{"compound": "TaVO5", "space_group": "Cmmm", "system": "at 1.5 GPa", "method": "GGA-PBEsol", "near-Fermi-level density of states (DOS, window half-width ≈ 0.4 eV) [states/eV per atom]": 0.143}
{"compound": "NiAs-type CrSb", "space_group": "P63/mmc", "method": "GGA-PBEsol", "near-Fermi-level density of states (DOS, window half-width ≈ 0.2 eV) [states/eV per atom]": 0.569, "Fermi-surface average of v_F [10⁵ m/s]": 4.635, "spin polarization near E_F [%]": 25.73, "largest local magnetic moment (spin contribution) [μ_B]": 2.649, "expt.": "ordered moment 2.7 μB (for Cr, 298 K, neutron diffraction)"}
{"compound": "NiAs-type SnCu", "space_group": "P63/mmc", "method": "GGA-PBEsol", "near-Fermi-level density of states (DOS, window half-width ≈ 0.2 eV) [states/eV per atom]": 0.311, "Fermi-surface average of v_F [10⁵ m/s]": 11.53}
{"compound": "HfZr2TiN4", "space_group": "P2/m", "method": "r²SCAN", "remark": "doubtful: it includes the strain energy of another functional's geometry", "energy relative to the ordered Cmmm structure [meV/atom]": -16.76}
{"compound": "HfCo2", "space_group": "Fd-3m", "system": "at 12 GPa", "method": "r²SCAN", "near-Fermi-level density of states (DOS, window half-width ≈ 0.2 eV) [states/eV per atom]": 1.218}
{"compound": "ordered GeS0.25Se0.75", "space_group": "Pm", "method": "rev-vdW-DF2", "a [Å]": 4.373, "unit cell dimension b [Å]": 3.842, "c-axis length [Å]": 10.93, "theoretical density [g/cm3]": 5.060, "average distance from each atom to its closest neighbor [Å]": 2.541, "angle between the a and c axes of the conventional cell [deg]": 90.32}
{"compound": "Zr4S2Se3Te3", "space_group": "P3m1", "method": "r²SCAN", "remark": "doubtful: the gap is so narrow that the bands may be crossed or inverted", "theoretical direct band gap [eV]": 0.521}
{"compound": "In2GaP2As", "space_group": "Imm2", "method": "GGA-PBE", "distance from indium to the furthest atom in its first coordination sphere [Å]": 2.639}